With DFT-HSE06, we obtain for v_Rh^× in Ru3RhAl4 (space group I4/mmm, #139) (40-site supercell, all Δμ = 0 relative to the elemental phases) (remark: doubtful: it includes the strain energy of another functional's geometry) a formation energy of 3.27 eV. Calculations on a neutral S vacancy (site 1 of 3) in a sheet of PtNb2S6 (27-atom cell, from the pure elements) with MS-B86bl (remark: doubtful: it includes the strain energy of another functional's geometry) yield a formation energy of 2.35 eV. Calculations on a neutral Se vacancy (site 4 of 5) in Ga8Se5S3 (space group P3m1) (48-atom cell, from the pure elements) with HSE06+D3(BJ) (remark: doubtful: it includes the strain energy of another functional's geometry) yield a formation energy of 3.21 eV. Calculations on v_Zr^× (site 1 of 3) in Zr5Cu3 (space group P4/mmm, #123) (Zr-rich limit, 32-atom supercell) with MACE-MPA-0 (machine-learned potential) yield a formation energy of 1.70 eV.